Computed values

[PET-OMat-S+D3(BJ) (machine-learned potential)] GaAlO₃(112̄0) (space group #148), 4.9-Å-thick slab: surface energy = 1.88 J/m²
[DFT-PBE] YSc2N3 (space group P-3m1), (10-10) surface, 5.6 Å film (remark: doubtful: it includes the strain energy of another functional's geometry): surface energy = 3.01 J/m²
[DFT-PBEsol] In₂Ga(010) (space group #69), 9.5-Å-thick slab: surface energy = 0.45 J/m²
[WC] Mg₂Ag(001) (space group #139), 10.1-Å-thick slab (remark: doubtful: it includes the strain energy of another functional's geometry): surface energy = 0.76 J/m²
[DFT-PBE] MnP-type iridium monosilicide(100), 11.1-Å-thick slab: surface energy = 2.49 J/m²
[DFT-PBEsol] AlBN₂(112̄0) (space group #156), 12.8-Å-thick slab: surface energy = 0.72 J/m²
[DFT-PBEsol] hafnium(IV) silicate(010) (space group #65), 6.6-Å-thick slab (remark: doubtful: it includes the strain energy of another functional's geometry): surface energy = 1.08 J/m²
[DFT-PBE] CsLuS₂(112̄0) (space group #166), 4.0-Å-thick slab: surface energy = 0.28 J/m²